Computed values

[LDA] YBr₃ (space group R3̄), 2D sheet, 1-layer: electron affinity = 3.7 eV
[r2SCAN+D3(BJ)] HRhS₂ (space group Pmn2₁), 2D sheet, 1-layer: ionization potential = 5.7 eV
[PBEsol] Y₂AlGaO₆ (space group P2₁/c): V/N = 11 Å3/atom
[r2SCAN] Pd₂Bi (space group P6̄2m), (101̄0) surface, t_film = 6.7 Å: electronic DOS in a window of about ±0.2 eV centered on the Fermi energy = 0.530 states/eV per atom
[r2SCAN+rVV10] Ba₆ZrS₈ (space group Fm3̄m), substitutional As on the S site (As_S) (5-fold site), on 1 of 16 sublattice sites: total spin moment m_s of the cell = 1 μ_B, maximum atom-resolved spin moment = 0.501 μ_B
[optB88-vdW] SrIr₂In₂ (space group I4/mmm), substitutional Cd on the In site (Cd_In), on 1 of 10 sublattice sites (remark: doubtful: it includes the strain energy of another functional's geometry): substitution energy E_sub = 0.4 eV
[rSCAN] In₃GaSe₄ (space group Pm), 2D sheet, 2-layer slab (remark: doubtful): electron affinity = 4.6 eV
[MACE-MPA-0 (machine-learned potential)] geikielite (MgTiO₃), substitutional C on the O site (C_O), on 1 of 24 sublattice sites: substitution energy E_sub = 8.5 eV
[GAM] Ra₂YOsO₆ (space group I4/mmm) (remark: not the ground state): maximum atom-resolved spin moment = 2.006 μ_B
[r2SCAN+SOC] La₂Cu₆P₃ (space group P6̄2m), (101̄0) surface, t_film = 18.5 Å: vacuum work function = 2.7 eV
[HISS+SOC] Cd5S2SeTe2 (space group Cm), (010) surface, 8.7 Å film: electron affinity = 3.8 eV
[EAM (force field)] CoCuAl₂ (space group Cmme) (remark: doubtful: it relaxed to a cell whose proportions differ from the given one's by over 8%): V/N = 14 Å3/atom
[r2SCAN] alpha-cristobalite GeO₂, neutral vacancy on the Ge sublattice (V_Ge), 24-atom supercell: total spin moment m_s of the cell = 4 μ_B, maximum atom-resolved spin moment = 0.854 μ_B
[r2SCAN] TlGeVCl₆ (space group P312): maximum atom-resolved spin moment = 1.872 μ_B
[SevenNet-0 (machine-learned potential)] Sc₄RhAu₂Ag (space group R3̄m), (112̄0) surface, t_film = 4.7 Å: surface energy per unit area = 0.9 J/m2
[optB86b-vdW] MgHfNiZn (space group F-43m), Cd substituting for Mg, 1 in 8 (remark: doubtful: it includes the strain energy of another functional's geometry): substitution energy E_sub = 0.3 eV
[r2SCAN] HfMn₃Pt₁₂ (space group P4/mmm): electronic DOS in a window of about ±0.4 eV centered on the Fermi energy = 0.639 states/eV per atom, spin polarization around the Fermi energy = 17.10 %, maximum atom-resolved spin moment = 4.183 μ_B
[PBEsol] ScNi₂Pt₂Au (space group Imm2): V/N = 15 Å3/atom
[HSE06] FePt₃Cu₂ (space group Cmmm), (010) surface, t_film = 5.8 Å: vacuum work function = 5.0 eV
[HSE06] MgBeCd₂Te₄ (space group Cm): closest atom–atom distance = 2.440 Å
[r2SCAN] ZrW2O8 (space group Pmn21): a = 5.931 Å, lattice parameter b = 7.301 Å, length of lattice vector c = 9.200 Å
[HSE06] BeZnSe2 (space group P-4m2), neutral Zn vacancy, 32-atom cell (remark: doubtful: a hybrid seldom loses a moment, so this one has probably kept a false state from its start): theoretical widest DOS gap near the Fermi level E_F = 3.236 eV, theoretical gap between the highest occupied and lowest unoccupied levels = 0.000 eV, total spin moment m_s of the cell = 0.000 μ_B, maximum atom-resolved spin moment = 0.000 μ_B
[PET-OMat-S (machine-learned potential)] HfTi2Zn3 (space group P4/mmm): V/N = 16 Å3/atom
[LDA] CoGaGe (space group P4/nmm), (100) surface, 5.9 Å film (remark: doubtful): total magnetic moment per atom = 0.0 μ_B/atom
[PBEsol] ScCuB (space group Cmcm), (100) surface, 5.1 Å film: surface energy per unit area = 2.4 J/m2
[HSE06] PtPd₃Ag₂ (space group P2₁/m), (001) surface, t_film = 8.4 Å: electronic DOS in a window of about ±0.2 eV centered on the Fermi energy = 0.603 states/eV per atom
[PET-OMat-S (machine-learned potential)] Mg₁₅Sb (space group P6̄m2), substitutional Cu on the Mg site (Cu_Mg) (site 2 of 5), on 1 of 45 sublattice sites: substitution energy E_sub = 0.2 eV
[PET-MAD-S 1.6 (machine-learned potential)] MgAg₂Cu (space group I4̄m2), neutral Ag on the Mg site (Ag_Mg), supercell size: 36 atoms, reference: pure elements: defect formation enthalpy ΔH_f = 0.6 eV
[HSE06] Pd₂AuAgSn₄ (space group P3̄m1), neutral vacancy on the Au sublattice (V_Au), 32-atom supercell: electronic DOS in a window of about ±0.4 eV centered on the Fermi energy = 0.357 states/eV per atom
[r2SCAN] Cu3Au-type Pt₃Sn, substitutional Au on the Sn site (Au_Sn), on 1 of 8 sublattice sites: a = 4.019 Å, doped-site bond distance d_avg, averaged over the 12 nearest neighbours = 2.856 Å, change in average atomic volume = -0.450 %
[PBEsol+DMFT] Zr4V2C3N3 (space group P3m1): largest local d moment surviving at long times in the paramagnet = 1.381 μ_B, highest instantaneous on-site magnetic moment of the d electrons = 2.123 μ_B
[MACE-MPA-0 (machine-learned potential)] Fe₃Al₂ (space group Fdd2), (010) surface, t_film = 12.3 Å (remark: doubtful: the cells may differ in a second way, such as a distortion that only some of them made, so their differences needn't come from the stated change): surface energy per unit area = 1.7 J/m2